[a learned potential, in random cells that it relaxed and DFT didn't] intermetallic LiMgPdAl [F-43m, no. 216], pair: Al Mg: E_ord (MLIP) = 9 meV per atom
[a learned potential, in random cells that it relaxed and DFT didn't] ZrCuSiAs [P4/nmm], pair: As Si: E_ord (MLIP) = 40 meV per atom
[a learned potential, in random cells that it relaxed and DFT didn't] Ni₃CdInS₂ (nickel cadmium indium sulfide) [R-3m, no. 166], pair: Cd In: E_ord (MLIP) = 0.0 meV per atom
[a learned potential, in random cells that it relaxed and DFT didn't] La₂Yb₂Sb₃ (lanthanum ytterbium antimonide) [I2₁3, no. 199], pair: La Yb: E_ord (MLIP) = -20 meV per atom
[a learned potential, in random cells that it relaxed and DFT didn't] intermetallic Ti₂NbIn [Fm-3m, no. 225], pair: Nb Ti: E_ord (MLIP) = 93 meV per atom
[a learned potential, in random cells that it relaxed and DFT didn't] RhPtP (rhodium platinum phosphide) [F-43m, no. 216], pair: Pt Rh: E_ord (MLIP) = 6 meV per atom
[a learned potential, in random cells that it relaxed and DFT didn't] TaRh₂B₂ (tantalum rhodium boride) [P3₁, no. 144], pair: Rh Ta: E_ord (MLIP) = 207 meV per atom